First-principles data

crystal & symmetry & case & method & remark & result & expt. \\
\hline
Ga2AlInP3As & Cm & - & BLYP+D3(BJ) & - & volume 22.5 Å³/atom & - \\
monoclinic Sc6SbSe5(010) slab & C2/m & thickness t = 11.6 Å & HSE06 & - & work function 2.99 eV & - \\
tetragonal Rb2Hg2SnI4(101) slab & I4/mmm & thickness t = 18.8 Å & PBEsol & - & ionization energy 4.28 eV & - \\
Nb2Se3 & - & sheet & r2SCAN & doubtful & work function 5.33 eV & - \\
monoclinic tricalcium dinitride (Ca3N2) & C2/m & (001)-oriented surface, thickness t = 15.1 Å & PBEsol & - & computed band gap 0.00 eV & bulk Ca3N2 (α, anti-bixbyite, Ia-3): band gap = 1.55 eV \\
hexagonal LaHfAu2Ga2 & P-6m2 & - & r2SCAN & - & volume 20.9 Å³/atom & - \\
monoclinic La2Ni2O5 & C2/c & nitrogen atom occupying an oxygen lattice site (N_O) (4-fold site), sublattice concentration 1/20 & r²SCAN+rVV10 & - & net spin moment of the cell 7 μB; largest spin moment on one atom 1.548 μB & - \\
hexagonal TaAu5(10-10) slab & P-62m & thickness t = 17.1 Å & r²SCAN+SOC & - & density of states within about 0.2 eV of the Fermi level 0.490 states/eV per atom & - \\
HfTi5Ga6 & Immm & neutral Ga vacancy (next to 4 Ga, 2 Hf and 6 Ti), 36-atom cell, from the pure elements & r²SCAN+SOC & doubtful: it includes the strain energy of another functional's geometry & defect formation energy 2.40 eV & - \\
Si7C & I-42m & (100) surface, 10.3 Å film & HSE06 & doubtful: it includes the strain energy of another functional's geometry & surface energy 1.88 J/m2 & - \\
monoclinic ordered Ta0.75Nb0.25AsSe & C2 & - & PBEsol & - & density of states within about 0.4 eV of the Fermi level 0.575 states/eV per atom; highest zone-centre vibration of the computed cell 290.9 cm⁻¹ & - \\
cubic TaCoCuAl & F-43m & rhodium atom occupying a cobalt lattice site (Rh_Co), sublattice concentration 1/8 & PBEsol & - & computed gap between filled and empty levels 0.000 eV & - \\
TiVGe & Pnma & - & PET-MAD-S 1.6 (machine-learned potential) & - & lowest optical phonon at the zone centre (negative if imaginary) 92.48 cm⁻¹ & - \\
Y4CNSe2 & P2/m & - & HSE06 & - & density of states within about 0.4 eV of the Fermi level 0.220 states/eV per atom & - \\
Co3SiGe2 & P-3m1 & - & MS2 & doubtful: it includes the strain energy of another functional's geometry & energy of mixing from CoSi and CoGe in the Pm-3m structure 21.19 meV/atom & - \\
monoclinic ordered Ga0.5Al0.5As0.875Sb0.125 & Cm & neutral vacant arsenic site (Va_As) (site 7 of 7), 32-atom cell, chemical potentials of the pure elements & LDA & doubtful: it includes the strain energy of another functional's geometry & defect formation energy 3.53 eV & - \\